First-principles data

r2SCAN gives a Zn atom (bonded to 4 O; 3.56 Å from the defect) at interstitial H (charge +1; as a hydroxyl; nearest metals In at 2.6 Å, Zn at 2.7 Å, In at 2.8 Å, Ga at 3.0 Å and In at 3.1 Å) in low-density amorphous InGaZnO$_{4}$ (5.53 g/cm³) (remark: such values missed their lab check; a learned potential made the glass) a ⁶⁷Zn quadrupole coupling C_Q (eQV_zz/h) of -27.2 MHz and a quadrupolar asymmetry parameter η$_{Q}$ of 0.61.